First-principles data

| compound | functional | remark | result |
|---|---|---|---|
| amorphous MgO on Si(001) | r2SCAN with hybrid band edges | a learned potential made the glass; this method failed its lab check | hole barrier height 2.97 eV; internal photoemission barrier 2.59 eV |
| film of largely disordered Mg3W on a-Al2O3, with 2 interfacial O atoms per nm² | r2SCAN with HSE06 band edges | a learned potential made the glass; doubtful | p-type SBH 4.911 eV |
| largely disordered RuSc on amorphous ZrO2 | r2SCAN with HSE06 band edges | a learned potential made the glass; doubtful | p-type SBH 4.19 eV |
| film of Mo3Mn on a-ZrO2 | r2SCAN with HSE06 band edges | a learned potential made the glass; doubtful | p-type SBH 3.875 eV |
| film of crystalline RuW on a-HfO2, with 4.5 interfacial O atoms per nm² | r2SCAN with HSE06 band edges | a learned potential made the glass; doubtful | p-type SBH 3.364 eV |
| film of Be3Tl on a-ZrO2 | r2SCAN with HSE06 band edges | a learned potential made the glass; doubtful | p-type SBH 4.267 eV |
| film of BePt on a-ZrO2 | r2SCAN with HSE06 band edges | a learned potential made the glass; doubtful | p-type SBH 3.755 eV |
| crystalline RhTa on amorphous Al2O3 | r2SCAN with HSE06 band edges | a learned potential made the glass; doubtful | p-type SBH 4.268 eV |
| film of In3Hf on a-HfSiO4 | r2SCAN with HSE06 band edges | a learned potential made the glass; doubtful | p-type SBH 4.514 eV |
| film of crystalline Zr3TiC4 on a-HfSiO4, with 4.5 interfacial O atoms per nm² | r2SCAN with HSE06 band edges | a learned potential made the glass; doubtful | p-type SBH 4.787 eV |
| Mn3Ta on amorphous HfO2 | r2SCAN with HSE06 band edges | a learned potential made the glass; doubtful | p-type SBH 4.045 eV |
| film of NbSr on a-ZrO2 | r2SCAN with HSE06 band edges | a learned potential made the glass; doubtful | p-type SBH 4.401 eV |
| GaN/a-Hf0.5Ti0.5O1.45N0.36 interface | r2SCAN with hybrid band edges | a learned potential made the glass | hole barrier height 0.034 eV |
| film of In3Ni on a-ZrO2 | r2SCAN with HSE06 band edges | a learned potential made the glass; doubtful | p-type SBH 3.96 eV |
| film of BaOs on a-HfO2 | r2SCAN with HSE06 band edges | a learned potential made the glass; doubtful | p-type SBH 4.505 eV |
| 1L Bi2Se3/VSe2 interface | r2SCAN+rVV10 with HSE06 band edges | this method failed a lab check: a barrier's change between two contacts, against spectra | p-type SBH 1.145 eV |
| film of crystalline NbPt on a-ZrO2 | r2SCAN with HSE06 band edges | a learned potential made the glass; doubtful | p-type SBH 3.771 eV |
| film of Lu3W on a-HfO2 | r2SCAN with HSE06 band edges | a learned potential made the glass; doubtful | p-type SBH 4.547 eV |
| orthorhombic CuTe (001) on top of tetragonal Bi2O2Se (101) | r2SCAN+rVV10 with HSE06 band edges | this method failed a lab check: a barrier's change between two metals on one substrate | p-type SBH 0.31 eV |
| film of Ta3Ru on a-ZrO2 | r2SCAN with HSE06 band edges | a learned potential made the glass; doubtful | p-type SBH 3.904 eV |
| 1L BiOBr/Hf (0001) interface | r2SCAN+rVV10 with HSE06 band edges | this method failed a lab check: a barrier's change between two contacts, against spectra | p-type SBH 3.792 eV |
| film of crystalline NiPt on a-ZrO2 | r2SCAN with HSE06 band edges | a learned potential made the glass; doubtful | p-type SBH 3.093 eV |
| film of CuHf on a-HfO2 | r2SCAN with HSE06 band edges | a learned potential made the glass; doubtful | p-type SBH 4.34 eV |
| film of RuW on a-SiO2 | r2SCAN with HSE06 band edges | a learned potential made the glass; doubtful | p-type SBH 5.12 eV |
| film of Cd3Lu on a-HfO2 | r2SCAN with HSE06 band edges | a learned potential made the glass; doubtful | p-type SBH 4.396 eV |
| GaN/a-B0.8Y0.2O1.5 interface | r2SCAN with hybrid band edges | a learned potential made the glass | hole barrier height 1.48 eV |
| crystalline Mo3Ti on amorphous Al2O3 with 4.5 O/nm² between them | r2SCAN with HSE06 band edges | a learned potential made the glass; doubtful | p-type SBH 4.245 eV |
| crystalline TiN on amorphous HfSiO4 | r2SCAN with HSE06 band edges | a learned potential made the glass; doubtful | p-type SBH 4.799 eV |
| film of Ru3Ti on a-ZrO2 | r2SCAN with HSE06 band edges | a learned potential made the glass; doubtful | p-type SBH 3.632 eV |
| crystalline Ru3Cu on amorphous HfSiO4 with 7 O/nm² between them | r2SCAN with HSE06 band edges | a learned potential made the glass; doubtful | p-type SBH 2.695 eV |
| film of crystalline Zr3TaN4 on a-Al2O3, with 4.5 interfacial O atoms per nm² | r2SCAN with HSE06 band edges | a learned potential made the glass; doubtful | p-type SBH 3.746 eV |
| crystalline Hf3TiC4 on amorphous ZrO2 with 4.5 O/nm² between them | r2SCAN with HSE06 band edges | a learned potential made the glass; doubtful | p-type SBH 4.361 eV |